DFT results

We ran r2SCAN meta-GGA on PaO2F in P3m1 and found that its effective mass of holes in the a–b plane is 3.8 m₀ and its c-axis hole effective mass is 0.60 m₀.
We ran r2SCAN+rVV10 on magnesium telluride in R-3m, No. 166 and found that its effective mass of holes in the a–b plane is 2.0 m₀ and its c-axis hole effective mass is 0.26 m₀.
We ran r2SCAN meta-GGA on RbNaMgP2O7 in Pna21 and found that its b-axis hole effective mass is 1.4 m₀.
We ran r2SCAN meta-GGA on BaAgP3O9 in P2_12_12_1, No. 19 and found that its c-axis hole effective mass is 16 m₀.